Computed values

periclase (MgO), Hf replacing Mg (Hf_{Mg}), net spin 0 μB at charge +2 and 1 μB at charge +1 by HSE06 (remark: from an extrapolated curve; such values missed their lab check) → E_rel (q = +1, from the q = +2 geometry) 1.29 eV, HR factor, q = +1, starting at the q = +2 geometry 16
second TS for breaking the Si-Si bond of Si(SiH3)(OH)2-SiH3 (model cluster for silicon) by OH⁻ in water, 2 further explicit waters, etchant at 1 mol/L, associative path; at this point: Si-Si breaks by B3LYP-D4/C-PCM → r(Si–Si_leaving) 2.988 Å, abs(ν_imag) 116 cm⁻¹
Ta (P42/mnm), Fe migration by the interstitial mechanism by optB86b-vdW on r²SCAN geometries (remark: the same calculation in r2SCAN missed its lab check) → E_saddle,max − E_sub 2.69 eV
CH3CH2OH* → CH3CHOH* + H* on Mo(110) precovered with 8.9 Cl/nm², 1.12 nm² cell by harmonic transition-state theory on rev-vdW-DF2 (remark: this method missed its lab check on clean surfaces' barriers; the layer rearranges into a higher form than its reference, and a lower one may exist; an adsorbed state may be short-lived; only an estimate, as no saddle converged) → log10 of the reverse rate coefficient in s⁻¹ per surface site at 300 °C, for unit coverages of the reacting species 13.1
diamond(100)(2×1) with a single H on every dimer atom, etch step (*C)2(*CH)CH + H2O(g) → (*C)(*CH)CH(OH) + *CH (H2O breaking the C-C back bond), 1.01 nm² cell by transition-state theory on rev-vdW-DF2//r²SCAN+rVV10 (remark: r2SCAN+rVV10 missed its lab check on barriers) → base-10 logarithm of the reaction rate in s⁻¹ per unoccupied site, starting from the gaseous reactant at 1 Torr and 25 °C -78.7, base-10 logarithm of the reaction rate in s⁻¹ per unoccupied site, starting from the gaseous reactant at 1 Torr and 250 °C -43.5, base-10 logarithm of the reaction rate in s⁻¹ per unoccupied site, starting from the gaseous reactant at 1 Torr and 600 °C -24.7, log10 of the rate constant in s⁻¹ for reaction from the adsorbed state at 25 °C -72.5
monoclinic Ga2O3, Mg–Zn defect pair (Mg_{Ga}–Zn_{Ga}), charge -1, spin 1/2, on the Ga site with 4 O at a mean 1.84 Å and the Ga site with 6 O at a mean 2.00 Å, about C1 symmetry, nucleus: Ga with 4 O at 1.81 to 1.88 Å, 1.88 Å from the atom with the most spin by HSE06 (remark: the isotropic part lacks core polarization) → ⁶⁹Ga isotropic hyperfine coupling -78.0 MHz, ⁶⁹Ga anisotropic hyperfine parameter b (A∥ = a + 2b) -1.33 MHz
gaseous SiHCl2I, name: dichloroiodosilane by binary-encounter-Bethe (BEB) theory on Hartree-Fock orbitals with an ωB97M-V threshold (remark: this method missed its lab check) → peak electron-impact TICS 14.2 Å²
HfZrO4 (Pc), Sr on Hf's site next to Ti on Hf's site, polar orthorhombic phase, Hf and Zr in alternate (001) planes, charge -1, spin 1/2, about C1 symmetry, nucleus: Ti with 6 O at 1.77 to 2.22 Å, part of the defect, 3.87 Å from the atom with the most spin by r²SCAN on HSE06 geometries (remark: this charge is never the stable one) → site spin magnetisation (Voronoi-cell integration) 0.000 electrons